[r²SCAN] Au4CeSi2 (space group Cmmm): absorption of a small sphere in water (400 to 700 nm) = 18 μm²/μm³, absorption of a small sphere in water (700 to 1350 nm) = 5.7 μm²/μm³
[r²SCAN] SnRu2Sc3 (space group P4/mmm): absorption of a small sphere in water (400 to 700 nm) = 13 μm²/μm³, absorption of a small sphere in water (700 to 1350 nm) = 4.0 μm²/μm³
[r²SCAN] Y3Cu4Zn2 (space group Amm2): absorption of a small sphere in water (400 to 700 nm) = 22 μm²/μm³, absorption of a small sphere in water (700 to 1350 nm) = 6.0 μm²/μm³
[r²SCAN] MgZr4SnC2 (space group P-6m2): absorption of a small sphere in water (400 to 700 nm) = 18 μm²/μm³, absorption of a small sphere in water (700 to 1350 nm) = 6.2 μm²/μm³
[r²SCAN] Pd3Cu (space group I4/mmm): absorption of a small sphere in water (400 to 700 nm) = 17 μm²/μm³, absorption of a small sphere in water (700 to 1350 nm) = 3.3 μm²/μm³
[r²SCAN] ReNbSi (space group Ima2): absorption of a small sphere in water (400 to 700 nm) = 8.0 μm²/μm³, absorption of a small sphere in water (700 to 1350 nm) = 3.1 μm²/μm³
[r²SCAN] Sc4ZnGaAl2 (space group R-3m): absorption of a small sphere in water (400 to 700 nm) = 14 μm²/μm³, absorption of a small sphere in water (700 to 1350 nm) = 2.8 μm²/μm³
[r²SCAN] SrRuRhP2 (space group I-4m2): absorption of a small sphere in water (400 to 700 nm) = 17 μm²/μm³, absorption of a small sphere in water (700 to 1350 nm) = 6.3 μm²/μm³
[r²SCAN] Ga2V3Ta (space group C2/m): absorption of a small sphere in water (400 to 700 nm) = 11 μm²/μm³, absorption of a small sphere in water (700 to 1350 nm) = 4.1 μm²/μm³
[r²SCAN] TiCoSi (space group P-62m): absorption of a small sphere in water (400 to 700 nm) = 8.6 μm²/μm³, absorption of a small sphere in water (700 to 1350 nm) = 2.4 μm²/μm³
[r²SCAN] GaY8As3Se4 (space group R-3m): absorption of a small sphere in water (400 to 700 nm) = 14 μm²/μm³, absorption of a small sphere in water (700 to 1350 nm) = 13 μm²/μm³
[r²SCAN] La2Au2Ga3 (space group C2/m): absorption of a small sphere in water (400 to 700 nm) = 17 μm²/μm³, absorption of a small sphere in water (700 to 1350 nm) = 5.0 μm²/μm³